| formula | symmetry | case | method | remark | result |
|---|---|---|---|---|---|
| CaRuFeSi2 | I-4m2 | - | DFT-LDA | doubtful: the cells may be in different spin or electronic states, so their differences needn't come from the stated change | DOS within ~0.4 eV of E_F 0.758 states/eV per atom |
| Y2CoPdC | C2/m | - | GGA-PBEsol | - | DOS within ~0.4 eV of E_F 0.495 states/eV per atom |
| A15 V3Pt | Pm-3n | Bi substituting for V, 1 in 24 | r²SCAN | - | DOS within ~0.4 eV of E_F 1.063 states/eV per atom |
| Ti3AlCN | P-3m1 | - | GGA-PBEsol | - | DOS within ~0.4 eV of E_F 0.402 states/eV per atom |
| VNbW2O10 | P4mm | - | GGA-PBEsol | doubtful: the moment doesn't fit the electron count, so bands are partly filled on this k-mesh | DOS within ~0.4 eV of E_F 0.258 states/eV per atom; near-E_F spin polarization -3.92 %; largest on-site spin moment 0.534 μB |
| MgSc3Pd12 | P4/mmm | neutral V_{Pd} (site 3 of 5), 32-atom supercell | r²SCAN | - | DOS within ~0.4 eV of E_F 0.667 states/eV per atom |
| Sc5Pt4Sn | P4/mmm | - | r2SCAN+SOC | - | DOS within ~0.4 eV of E_F 0.588 states/eV per atom |
| Au3InGaSb | P2_1/m | - | DFT-LDA | - | DOS within ~0.4 eV of E_F 0.396 states/eV per atom |
| InGa3AsSb3 | R3m | neutral In_{Sb} (next to 3 Ga and 1 In), 32-atom supercell | GGA-PBEsol | - | DOS within ~0.4 eV of E_F 0.175 states/eV per atom |
| RhIn5 | I4/mcm | neutral Rh_{i}, 24-atom supercell | GGA-PBEsol | - | DOS within ~0.4 eV of E_F 0.363 states/eV per atom |
| Nb5B2As | Fmmm | neutral N interstitial, 32-atom cell | AM05 | - | DOS within ~0.4 eV of E_F 0.342 states/eV per atom |
| Sr2Au3Ga | Pmm2 | Si_{Ga}, 1 out of 4 | r2SCAN+SOC | - | DOS within ~0.4 eV of E_F 0.473 states/eV per atom |
| NbRuNiAl | I-4m2 | neutral V_{Al}, 32-atom supercell | HSE12s | - | DOS within ~0.4 eV of E_F 0.335 states/eV per atom |
| LaAl4 | I4/mmm | neutral V_{Al} (4-fold site), 25-atom supercell | HSE | - | DOS within ~0.4 eV of E_F 0.390 states/eV per atom |
| TaMo3Se7Te | P3m1 | neutral V_{Mo} (site 3 of 3), 36-atom supercell | r²SCAN | - | DOS within ~0.4 eV of E_F 0.446 states/eV per atom |
| Y2Ni4AlSi3 | P-4m2 | neutral Al_{Y}, 30-atom supercell | HSE | - | DOS within ~0.4 eV of E_F 0.411 states/eV per atom |